Calculated properties

1. Pd₄TaV in Pmmm, #47: r²SCAN magnetization M 0.00 μB/atom
2. MgTa4Ru5 in P4/mmm: r²SCAN magnetization M 0.10 μB/atom
3. Rb2NpI4Br2 in C2/m: r2SCAN+rVV10 magnetization M 0.33 μB/atom
4. BaCoOS in Cmcm, #63: r²SCAN magnetization M 0.00 μB/atom
5. AuGdSi in P6₃/mmc, #194: r²SCAN magnetization M 2.42 μB/atom
6. BaSr in P6₃/mmc, #194: r²SCAN magnetization M 0.00 μB/atom
7. Br₈Cs₃Fe₂ in C2/m, #12: r2SCAN+U+rVV10 magnetization M 0.00 μB/atom
8. Br₂Mn₄O₇SiTe in P2₁/m, #11: r2SCAN+U+rVV10 magnetization M 0.00 μB/atom